Within PBEsol ΔSCF on r2SCAN+rVV10 geometries, a C atom (in C6H16HfN2; bonded to 3 H and N; C-N 1.47 Å) of the adsorbed product of the step O-H* + O-Hf(NEtMe)3* → (O)2Hf(NEtMe)2* + HNEtMe (earlier: Hf(NEtMe)4 binds at O-H and loses NEtMe as HNEtMe) on hydroxyl-covered monoclinic HfO2(-111) with OH densities of 2.3 nm⁻² (terminal) and 2.3 nm⁻² (bridging) (coverage 0.76 per nm²) (remark: not checked against measurements; the product may have lower forms) is found to have a C 1s CLS referenced to C bonded to 3 H and N in free Hf(NMeEt)4, average of 4 like atoms of -1.03 eV. The reaction Zr* + 4 F* + 4 HNMe2(g) → Zr vacancy + Zr(NMe2)4(g) + 4 HF(g) at a top Zr atom (originally bonded to 6 F; already out on the surface, 6.4 Å from its lattice site) on fluorinated monoclinic ZrO2(-111), with 18.0 F per nm² (in a rebuilt form of the surface, 1.33 nm² cell) was studied in r2SCAN+rVV10 (remark: this method missed its lab check on which materials etch; the surface has many rebuilt forms, and lower ones may exist; the surface is metastable, as it has a lower form), where its energy change of the overall reaction per etched atom equals 7.45 eV. interstitial H in amorphous In-Si oxide (In:Si = 14:1) (mean over sites) was studied in HSE06 (relaxed in HSE06) (remark: a learned potential made the glass; not checked against measurements; some of its traps are shallow in r2SCAN, and may ionise in a larger cell), where its energy change from the hydride to a hydroxyl with two neighboring trapped electrons at charge -1 equals -0.47 eV. Within r2SCAN+rVV10, tetragonal P42/nmc HfO2 with La substituting 3.12% of the cation sites and H substituting 1.56% of the anion sites (stress-free, one quasi-random Hf31LaO63H cell) (remark: the tetragonal cell is distorted, and is tetragonal only on average) is found to have an effective coordination of La atoms of 7.8, a mean interatomic distance from La to its bonded neighbors of 2.408 Å, an effective coordination of Hf atoms of 6.5, a mean interatomic distance from Hf to its bonded neighbors of 2.129 Å, an effective coordination of O atoms of 3.2 and a mean interatomic distance from O to its bonded neighbors of 2.136 Å.